DFT results

With r²SCAN, we obtain for the neutral C interstitial in Ta6AlGe (space group Pm-3) (32-atom cell) an average DOS within approximately ±0.4 eV of the Fermi level of 0.854 states/eV per atom.

With r²SCAN, we obtain for a free-standing 2D crystal of MoVPt2Se8 (space group P2) (2 layers) an electron affinity of 4.8 eV.

Calculations on Li on the Au site (site 1 of 3) in Ba2Au4Sn3Sb (space group C222) (1 in 12) with r²SCAN yield an average DOS within approximately ±0.4 eV of the Fermi level of 0.426 states/eV per atom.

Calculations on MnFe2Ni3 (space group Amm2) with HSE06 yield a calculated Eg of 0.0 eV.

Calculations on Gd on the Ca site in PbCl2-type CaF2 (1 in 8) with HSE06 yield a calculated HOMO-LUMO energy gap ΔEHL of 0.101 eV, a net spin magnetization integrated over the cell of 6 μ_B and a highest spin moment of any atom of 6.336 μ_B.

With PBEsol, we obtain for Zn substituting for Al in ZrCuAl2 (space group P4/mmm) (1 in 16) a substitutional energy of 0.5 eV.

With PBEsol, we obtain for a neutral native O interstitial in Li2CrO2F (space group P-3m1) (24-atom cell, from the pure elements) (remark: not the ground state) an E_form of 2.3 eV.

With PET-OMat-S (machine-learned potential), we obtain for a (110) slab of Tl2Se5 (space group C2/m) (12.3 Å film) a surface energy of 0.1 J/m2.

Calculations on the (110) surface of VSnS4 (space group Imma) (4.9 Å film) with r²SCAN yield an average DOS within approximately ±0.2 eV of the Fermi level of 0.266 states/eV per atom and a highest spin moment of any atom of 0.508 μ_B.

Calculations on a (010) slab of La2InGe (space group Amm2) (4.6 Å film) with HSEsol yield a work function of 3.0 eV.

Calculations on ordered CoSbTe0.75S0.25 (space group P1) with HSE06 yield a calculated Eg of 0.0 eV.

Calculations on Y on the La site (12-fold site) in La2Zn2Al3 (space group Cmcm) (25% Y) with r²SCAN yield an a of 4.513 angstrom, a lattice constant b of 19.28 angstrom, a unit cell dimension c of 7.157 angstrom, an average nearest-neighbor distance at the 12-coordinate dopant site of 3.208 angstrom and a relative change in volume per atom of -3.044 %.

With rVV10, we obtain for rock-salt UAs an average DOS within approximately ±0.4 eV of the Fermi level of 2.717 states/eV per atom, a spin polarization P close to the Fermi level of 76.86 % and a highest spin moment of any atom of 2.129 μ_B. As measured, UAs (Fm-3m) has an ordered moment of 2.1 μB (NaCl type, for U, type f1 magnetic phase, neutron diffraction).

Calculations on a (001) slab of Pd2AuCu2 (space group C2/m) (8.6 Å film) with r2SCAN+SOC yield an average DOS within approximately ±0.2 eV of the Fermi level of 0.402 states/eV per atom.

Calculations on ordered PbS0.75Se0.25 (space group Cmmm) with DSH yield a calculated maximum gap around the Fermi energy of 0.599 eV and a calculated HOMO-LUMO energy gap ΔEHL of 0.599 eV.

Calculations on TiSi2 (space group P3212) with BLYP yield an average DOS within approximately ±0.4 eV of the Fermi level of 0.437 states/eV per atom.

With r2SCAN+rVV10, we obtain for a (110) slab of MnGa2O4 (space group C2/m) (5.7 Å film) (remark: not the ground state) a net spin moment of 0.7 μ_B/atom.

With PET-MAD-S 1.6 (machine-learned potential), we obtain for ordered Ta0.5Nb0.5Mo (space group P4/mmm) an elastic modulus C44 of 59.41 GPa, a polycrystalline Poisson's ratio ν (Hill average) of 0.313, a polycrystalline longitudinal sound velocity of 4.765 km s⁻¹, a vt (polycrystal) of 2.487 km s⁻¹ and a Debye temperature from elastic constants of 323.4 K.

Calculations on F substituting for O (6-fold site) in Ca6PtO8 (space group Fm-3m) (1 in 32) with PBEsol yield an a of 9.413 angstrom, an average nearest-neighbor distance at the 6-coordinate dopant site of 2.436 angstrom and a relative change in volume per atom of 0.095 %.

Calculations on V substituting for W in WP2 (space group C2/m) (1 in 12) with r²SCAN yield an a of 8.484 angstrom, a lattice constant b of 3.186 angstrom, a unit cell dimension c of 7.435 angstrom, an average nearest-neighbor distance at the 11-coordinate dopant site of 2.654 angstrom and a relative change in volume per atom of -0.523 %.

With SevenNet-0+D3(BJ) (machine-learned potential), we obtain for ordered ReSe0.5Te1.5 (space group P-1) a formation energy of -0.2 eV per atom.

With GAM, we obtain for the (101) surface of SrSc2In3 (space group P4/mmm) (13.8 Å film) an average DOS within approximately ±0.2 eV of the Fermi level of 0.906 states/eV per atom.

Calculations on a (11-20) slab of Be6NiZn (space group R-3m) (3.7 Å film) with r²SCAN yield a work function of 5.0 eV.

With LDA, we obtain for a (10-11) film of RhPt (about 9 Å thick ({533} on the underlying cubic axes)) a work function of 5.7 eV.